{"compound": "Sr2PdIn6", "space_group": "P-3m1", "system": "neutral Sr vacancy", "method": "r2SCAN", "change in net spin moment caused by a single vacancy [Bohr magnetons]": 0.00}
{"compound": "CuBS2", "space_group": "I-42d", "system": "neutral Cu vacancy", "method": "r2SCAN", "change in net spin moment caused by a single vacancy [Bohr magnetons]": 0.00}
{"compound": "HfNb3C4", "space_group": "R-3m, rhombohedral", "system": "point defect v(C)⁰", "method": "r2SCAN", "change in net spin moment caused by a single vacancy [Bohr magnetons]": 0.00}
{"compound": "AgAlSi3O8", "space_group": "P-1, triclinic", "system": "point defect v(O)⁰", "method": "r2SCAN", "change in net spin moment caused by a single vacancy [Bohr magnetons]": 0.00}
{"compound": "AgCuZnSiTeS3", "space_group": "P1, triclinic", "system": "point defect v(Cu)⁰", "method": "r2SCAN", "change in net spin moment caused by a single vacancy [Bohr magnetons]": 0.00}
{"compound": "RbSnTe3", "space_group": "P-1, triclinic", "system": "point defect v(Sn)⁰", "method": "r²SCAN+rVV10", "change in net spin moment caused by a single vacancy [Bohr magnetons]": 0.00}
{"compound": "CrTaO4", "space_group": "I4_1md, tetragonal", "system": "point defect v(O)⁰", "method": "r2SCAN", "change in net spin moment caused by a single vacancy [Bohr magnetons]": 0.00}
{"compound": "Nb4SiC3", "space_group": "P6_3/mmc, hexagonal", "system": "point defect v(C)⁰", "method": "r2SCAN", "change in net spin moment caused by a single vacancy [Bohr magnetons]": 0.00}